DFT results

tetragonal Y3Sc2InN6 [P4mm], neutral yttrium monovacancy (V_{Y}) (site 2 of 3), 48-site supercell by r2SCAN meta-GGA → mean outward shift of the defect site's first shell of neighbours 0.167 Å, largest shift of a host atom 0.257 Å
trigonal Rh2Co3Ni [P3m1], (11-20) face, 3.9 Å slab by HSE06 hybrid DFT (remark: doubtful: it includes the strain energy of another functional's geometry) → surface energy 1.9 J/m²
hexagonal Ti2Pt3Pd3 [P63/mmc], neutral platinum-on-palladium antisite (Pt_{Pd}), supercell size: 48 atoms, reference: pure elements by optB88-vdW (remark: doubtful: it includes the strain energy of another functional's geometry) → defect formation energy -0.2 eV
B3 BeTe, beryllium-site iridium (Ir_{Be}), 1/27 substitution by DD-r²SCANH (remark: doubtful) → theoretical widest gap near the Fermi level 1.213 eV [experimental value: undoped BeTe (zinc blende, F-43m): band gap = 2.8 eV (300 K, indirect, optical reflection)]
Nb5V3C3N5 [P3m1] by PET-OMAD-S (machine-learned potential) → shear modulus (Hill average) 181.9 GPa, Young's modulus (Hill average) 452.3 GPa, elastic constant C11 513.4 GPa, elastic constant C12 161.6 GPa, elastic constant C13 155.2 GPa, elastic constant C33 689.0 GPa
trigonal Hf10Ga6C [P-31m], (10-11) face, 8.7 Å slab by HSE06 hybrid DFT (remark: doubtful: it includes the strain energy of another functional's geometry) → surface energy 2.1 J/m²
Pd7Ni5 [C2/m], (100) surface, 5.4 Å film by DFT (PBEsol) → net moment 0.5 μB per atom
trigonal BaIrPtO6 [P312], (11-20) face, 7.9 Å slab by r2SCAN meta-GGA → surface energy 1.1 J/m²
monoclinic Hf2CoAu [P21/m], (100) face, 10.0 Å slab by MS-PBEl (remark: doubtful: it includes the strain energy of another functional's geometry) → surface energy 1.8 J/m²
monoclinic CdZn4S2Te3 [Cm], neutral zinc monovacancy (V_{Zn}) (site 1 of 4), 30-site supercell by HSE06 hybrid DFT (remark: doubtful: the run may have ended in a false, metastable or unconverged electronic or spin state) → theoretical widest gap near the Fermi level 1.707 eV, theoretical gap between filled and empty levels 0.000 eV
LuScO3 [Pnma] by HSE12 → theoretical band gap 7.0 eV
rhombohedral Mo3S3I [R-3], iodine-site bromine (Br_{I}), 1/4 substitution by r²SCAN+SOC → substitution energy -0.5 eV
trigonal Pd2In3 [P-3m1], palladium-site tin (Sn_{Pd}), 1/12 substitution by AM05 (remark: doubtful: it includes the strain energy of another functional's geometry) → substitution energy 2.0 eV
orthorhombic Au3In3Sn2 [Pmm2] by PET-MAD-S 1.6 (machine-learned potential) → energy of formation 0.0 eV per atom
rhombohedral Y8Ge3Se5 [R-3m] by DFT (PBEsol) → theoretical band gap 0.0 eV
YbPdBi [F-43m], neutral Yb-on-Bi antisite, 24-atom cell, from the pure elements by HSE06 hybrid DFT (remark: doubtful: it includes the strain energy of another functional's geometry) → defect formation energy 1.0 eV
orthorhombic Zr2Ag4Zn3 [Fmmm], (001) face, 13.4 Å slab by DFT (PBEsol) → density of states within about 0.2 eV of the Fermi level 0.600 states/eV per atom
orthorhombic NiCuAl [Cmcm], (001) face, 3.8 Å slab by HSE06 hybrid DFT → work function 4.6 eV
monoclinic SrCa4S5 [C2/m], (010) face, 8.1 Å slab by HISS → theoretical smallest direct gap 3.648 eV
trigonal ScNiAl [P31m], aluminum-site gallium (Ga_{Al}), 1/9 substitution by TM (remark: doubtful: it includes the strain energy of another functional's geometry) → substitution energy -0.3 eV
tau-MnAl, aluminum-site arsenic (As_{Al}), 1/16 substitution by r²SCAN+rVV10 → density of states within about 0.4 eV of the Fermi level 0.497 states/eV per atom, spin polarisation near the Fermi level -33.64 %, largest spin moment on one atom 2.845 μB
tetragonal Ag2HgBr4 [I-42m], (101) face, 5.4 Å slab by r²SCAN+SOC → ionization potential 6.7 eV
tetragonal Ba4RhO6 [I4/mmm], neutral oxygen monovacancy (V_{O}) (next to 1 Rh), 33-site supercell by r2SCAN meta-GGA → largest shift of a host atom 0.241 Å
tetragonal Ga2GeBi [I-42d], (110) face, 8.5 Å slab by HSE06 hybrid DFT → theoretical band gap 0.0 eV